DFT results

r²SCAN predicts that the (011) surface of Ca2Pt2Ag (Immm) has an E_vac − EF of 3.7 eV.
r²SCAN predicts that the (11-1) surface of Ba3O2Br (P21/m) has an E_vac − EF of 2.0 eV.
r²SCAN gives the (221) surface of Nb3Pd (Pm-3n) an E_vac − EF of 3.9 eV.
r²SCAN gives the (11-21) surface plane of Sr-Zn compound SrZn₅ (P6/mmm, #191) an E_vac − EF of 3.5 eV.
r²SCAN predicts that the (130) surface plane of Ti₃GeN (Cmcm, #63) has an E_vac − EF of 4.0 eV.
r²SCAN gives the (10-10) surface plane of Ta₅Al₃C (tantalum aluminum carbide) (P6₃/mcm, #193) an E_vac − EF of 4.6 eV.
r²SCAN predicts that the (112) surface plane of Y-Co-Al compound Y₂CoAl₈ (P4/mmm, #123) (nonmagnetic calculation) has an E_vac − EF of 4.0 eV.
GGA-PBEsol gives the (101) surface of Ir3Si (I4/mcm) an E_vac − EF of 5.2 eV.
r²SCAN predicts that the (10-10) surface plane of MgZn2-type TiZn₂ has an E_vac − EF of 4.4 eV.
r2SCAN+rVV10 gives the (110) surface plane of sillenite Bi₁₂AlO₂₀ an E_vac − EF of 5.3 eV.
r2SCAN+rVV10 predicts that the (20-1) surface of Nb2PdSe6 (C2/m) has an E_vac − EF of 5.3 eV.
r²SCAN gives the (010) surface plane of Ba₄GaO (barium gallium oxide) (P2₁/m, #11) an E_vac − EF of 2.0 eV.
r²SCAN gives the (110) surface plane of Nb-Au compound Nb₃Au₂ (I4/mmm, #139) an E_vac − EF of 4.7 eV.
r²SCAN gives the (10-1) surface plane of HfTi₅C₃ (hafnium titanium carbide) (C2/m, #12) an E_vac − EF of 3.5 eV.
r²SCAN predicts that the (111) surface plane of Pd-Nb-Al compound Pd₂NbAl (Fm-3m, #225) has an E_vac − EF of 4.6 eV.
r²SCAN gives the (100) surface plane of Ni-Mn-Ga compound Ni₂MnGa (I4/mmm, #139) an E_vac − EF of 4.5 eV.